{"formula": "LaRh3B2 (10-11) surface", "sg": "P6/mmm, no. 191", "case": "Rh termination above B and, on the other side, B termination above LaRh2", "xc": "r²SCAN", "avg. surface energy γs [J/m2]": 1.47, "mean tensile surface stress averaged over in-plane directions [N/m]": 0.0}
{"formula": "CsNiI3 (10-11) surface", "sg": "P63/mmc, no. 194", "case": "I (out of CsI) termination above Ni, CsI and 2 I and, on the other side, Cs (out of CsI) termination above 2 I, Ni, 2 I, CsI and Ni", "xc": "r2SCAN+U+rVV10", "avg. surface energy γs [J/m2]": 0.29, "offset of occupied surface levels above the VB edge [eV]": 0.31, "offset of the empty surface band minimum below the bulk CBM [eV]": 0.20, "mean tensile surface stress averaged over in-plane directions [N/m]": 0.1}
{"formula": "B1 lanthanum monosulfide (111) surface", "case": "S termination above La and, on the other side, La termination above S", "xc": "r2SCAN+rVV10", "avg. surface energy γs [J/m2]": 1.53, "mean tensile surface stress averaged over in-plane directions [N/m]": -0.3}
{"formula": "SnI2", "sg": "C2/m", "case": "(100) surface, ending in I over Sn and, on the other side, ending in I over I and Sn", "xc": "r2SCAN+rVV10", "avg. surface energy γs [J/m2]": 0.20, "mean tensile surface stress averaged over in-plane directions [N/m]": 0.2}
{"formula": "Ba4YCo3O12 (001) surface", "sg": "C2/m, no. 12", "case": "Co termination above BaO3 and, on the other side, 3 O termination above Ba", "xc": "r²SCAN", "avg. surface energy γs [J/m2]": 1.10, "mean tensile surface stress averaged over in-plane directions [N/m]": -1.6}
{"formula": "Fe6GaGe (100) surface", "sg": "P4/mmm, no. 123", "case": "4 Fe termination above Fe2GaGe and, on the other side, Fe2GaGe termination above 4 Fe", "xc": "r²SCAN", "avg. surface energy γs [J/m2]": 2.15, "mean tensile surface stress averaged over in-plane directions [N/m]": 2.6}
{"formula": "CeRu4P12", "sg": "Im-3", "case": "(110) surface, ending in P over 2 P and, on the other side, ending in 2 P over Ru2P2", "xc": "r²SCAN", "avg. surface energy γs [J/m2]": 1.64, "mean tensile surface stress averaged over in-plane directions [N/m]": -0.5}
{"formula": "MgRuO4", "sg": "Pnc2", "case": "(011) surface, ending in O over Ru and, on the other side, ending in O over Mg", "xc": "r²SCAN", "avg. surface energy γs [J/m2]": 0.76, "mean tensile surface stress averaged over in-plane directions [N/m]": -0.7}
{"formula": "Ti4In3Al (100) surface", "sg": "P4/mmm, no. 123", "case": "In2Al (out of In3Al) termination above 4 Ti and, on the other side, In (out of In3Al) termination above 4 Ti", "xc": "r²SCAN", "avg. surface energy γs [J/m2]": 1.57, "mean tensile surface stress averaged over in-plane directions [N/m]": 0.6}
{"formula": "Fe5CoAl6 (011) surface", "sg": "P2/m, no. 10", "case": "half a layer of Fe termination above Al and Fe and, on the other side, half a layer of Fe termination above Al", "xc": "r²SCAN", "avg. surface energy γs [J/m2]": 2.22, "mean tensile surface stress averaged over in-plane directions [N/m]": 1.4}
{"formula": "Be2SnGeP4 (101) surface", "sg": "I-4, no. 82", "case": "half a layer of Be termination above P", "xc": "r²SCAN", "avg. surface energy γs [J/m2]": 1.20, "mean tensile surface stress averaged over in-plane directions [N/m]": 1.2}
{"formula": "NbFeP (100) surface", "sg": "Pnma, no. 62", "case": "Fe termination above P and, on the other side, Nb termination above Nb", "xc": "r²SCAN", "avg. surface energy γs [J/m2]": 2.95, "mean tensile surface stress averaged over in-plane directions [N/m]": 2.5}
{"formula": "ZnMo2O4 (100) surface", "sg": "Fd-3m, no. 227", "case": "Zn termination above Mo2O4 and, on the other side, Mo2O4 termination above Zn", "xc": "r2SCAN+U", "avg. surface energy γs [J/m2]": 1.69, "offset of occupied surface levels above the VB edge [eV]": 0.71, "offset of the empty surface band minimum below the bulk CBM [eV]": 0.94, "mean tensile surface stress averaged over in-plane directions [N/m]": 0.1}
{"formula": "V3S4 (trivanadium tetrasulfide)", "sg": "P63/m, no. 176", "case": "(10-10) slab, V termination above S and, on the other side, S termination above S and VS", "xc": "r²SCAN", "avg. surface energy γs [J/m2]": 0.76, "mean tensile surface stress averaged over in-plane directions [N/m]": 0.5}
{"formula": "Ni2GeSi (101) surface", "sg": "Pmn21, no. 31", "case": "Ge termination above Ni and, on the other side, Si termination above Ni", "xc": "r²SCAN", "avg. surface energy γs [J/m2]": 1.51, "mean tensile surface stress averaged over in-plane directions [N/m]": 0.3}
{"formula": "In2AsP (001) surface", "sg": "P-4m2, no. 115", "case": "half a layer of In termination above P and, on the other side, half a layer of In termination above As", "xc": "r2SCAN+rVV10", "avg. surface energy γs [J/m2]": 0.97, "mean tensile surface stress averaged over in-plane directions [N/m]": 0.3}
{"formula": "Co7Ni", "sg": "Fm-3m", "case": "(110) surface, ending in Co3Ni over 4 Co and, on the other side, ending in 4 Co over Co3Ni", "xc": "r²SCAN", "avg. surface energy γs [J/m2]": 2.66, "mean tensile surface stress averaged over in-plane directions [N/m]": 1.3}
{"formula": "Pb7SnTe8 (311) surface", "sg": "Fm-3m, no. 225", "case": "half a layer of Pb termination above half a layer of Te, PbSn (out of Pb3Sn) and 4 Te and, on the other side, 2 Pb (out of Pb3Sn) termination above half a layer of Te, half a layer of Pb and 4 Te", "xc": "r2SCAN+rVV10", "avg. surface energy γs [J/m2]": 0.43, "mean tensile surface stress averaged over in-plane directions [N/m]": 0.2}
{"formula": "Ni20AlB14", "sg": "Fm-3m", "case": "(110) surface, ending in 2 B over 5 Ni and, on the other side, ending in Ni6AlB6 over 2 B", "xc": "r²SCAN", "avg. surface energy γs [J/m2]": 2.30, "mean tensile surface stress averaged over in-plane directions [N/m]": 2.0}
{"formula": "LuPt2Si2", "sg": "P4/nmm", "case": "(001) surface, ending in Pt over 2 Si and, on the other side, ending in Lu over Si", "xc": "r²SCAN", "avg. surface energy γs [J/m2]": 1.89, "mean tensile surface stress averaged over in-plane directions [N/m]": 1.1}
{"formula": "AlIrO4 (110) surface", "sg": "Cmmm, no. 65", "case": "half a layer of O termination above Al and, on the other side, half a layer of O termination above O and Ir", "xc": "r²SCAN", "avg. surface energy γs [J/m2]": 1.97, "mean tensile surface stress averaged over in-plane directions [N/m]": -0.6}
{"formula": "La3InB", "sg": "Pm-3m", "case": "(100) surface, ending in La2B over LaIn and, on the other side, ending in LaIn over La2B", "xc": "r²SCAN", "avg. surface energy γs [J/m2]": 0.72, "mean tensile surface stress averaged over in-plane directions [N/m]": 0.5}
{"formula": "Ti6Ir7Al16 (111) surface", "sg": "Fm-3m, no. 225", "case": "3 Al termination above Al and, on the other side, 3 Ti termination above 3 Al", "xc": "r²SCAN", "avg. surface energy γs [J/m2]": 1.85, "mean tensile surface stress averaged over in-plane directions [N/m]": 1.3}
{"formula": "Zr5NiSb3 (0001) surface", "sg": "P63/mcm, no. 193", "case": "Zr2Ni termination above Zr3Sb3 and, on the other side, Zr3Sb3 termination above Zr2Ni", "xc": "r²SCAN", "avg. surface energy γs [J/m2]": 1.41, "mean tensile surface stress averaged over in-plane directions [N/m]": 1.4}
{"formula": "AgCu3In4Te8 (-211) surface", "sg": "P1, no. 1", "case": "half a layer of Te termination above 2 Te and, on the other side, half a layer of Te termination above AgCu3In4Te4", "xc": "r2SCAN+rVV10", "avg. surface energy γs [J/m2]": 0.54, "offset of the empty surface band minimum below the bulk CBM [eV]": 0.30, "mean tensile surface stress averaged over in-plane directions [N/m]": 0.6}
{"formula": "A15 Ta3Au (100) surface", "case": "Ta termination above Ta2Au and, on the other side, Ta2Au termination above Ta", "xc": "r²SCAN", "avg. surface energy γs [J/m2]": 2.57, "mean tensile surface stress averaged over in-plane directions [N/m]": 3.0}
{"formula": "Li3In2", "sg": "R-3m", "case": "(01-12) surface, ending in Li over Li and In and, on the other side, ending in Li over In", "xc": "r²SCAN", "avg. surface energy γs [J/m2]": 0.69, "mean tensile surface stress averaged over in-plane directions [N/m]": 0.2}
{"formula": "ε-NiIn (10-11) surface", "sg": "P6/mmm, no. 191", "case": "In termination above NiIn and, on the other side, 2 Ni termination above In", "xc": "r²SCAN", "avg. surface energy γs [J/m2]": 1.45, "mean tensile surface stress averaged over in-plane directions [N/m]": 1.0}
{"formula": "AuInCr4S8 (100) surface", "sg": "F-43m, no. 216", "case": "half a layer of Au termination above 2 S", "xc": "r²SCAN", "avg. surface energy γs [J/m2]": 0.54, "offset of occupied surface levels above the VB edge [eV]": 0.16, "mean tensile surface stress averaged over in-plane directions [N/m]": 0.2}
{"formula": "BaSr3O4 (100) surface", "sg": "Pm-3m, no. 221", "case": "BaSrO2 termination above Sr2O2 and, on the other side, Sr2O2 termination above BaSrO2", "xc": "r²SCAN", "avg. surface energy γs [J/m2]": 0.49, "mean tensile surface stress averaged over in-plane directions [N/m]": 1.8}
{"formula": "CuGeAsSe", "sg": "R3m", "case": "(0001) surface, ending in Cu over Se and, on the other side, ending in As over Ge", "xc": "r²SCAN", "avg. surface energy γs [J/m2]": 0.37, "mean tensile surface stress averaged over in-plane directions [N/m]": -0.1}
{"formula": "HfMoP (11-20) surface", "sg": "P-62m, no. 189", "case": "Mo termination above 2 Hf and, on the other side, 2 Mo termination above 3 P", "xc": "r²SCAN", "avg. surface energy γs [J/m2]": 2.62, "mean tensile surface stress averaged over in-plane directions [N/m]": 1.9}